Computed values

Compound & System & Method & Remark & Result \\
\hline
unsupported 6-cation-layer Hf₀.₅Zr₀.₅O₂ (101) slab cleaved from the tetragonal P42/nmc phase & indexed on a 3.6 × 3.6 × 5.2 Å cell, Hf and Zr in alternate planes, 1×2 cell, bare, doped with 1 Si for Hf per 90 Å² cell, dopants in the second cation layer at the face with the lower vacuum level before doping & r2SCAN on r2SCAN+rVV10 geometries & not checked against measurements & dissolution energy of SiO2 (α-cristobalite) with formation of monoclinic HfO₂ 0.605 eV per Si; ΔE_vac(doped) − ΔE_vac(undoped), both taken as the originally higher-E_vac face minus the originally lower one 0.19 eV \\
free-standing (010) slab of polar orthorhombic (Pca21) ZrO₂ with 6 cation layers & P along c, 2×1 supercell, clean faces, 1 Si_Zr per 54 Å² cell, dopants in the subsurface cation layer & r2SCAN on r2SCAN+rVV10 geometries & not checked against measurements & dissolution energy of SiO2 (α-cristobalite) with formation of monoclinic ZrO₂ 0.757 eV per Si; doping-induced change in the vacuum level difference (dopant-side surface minus opposite surface) -0.31 eV \\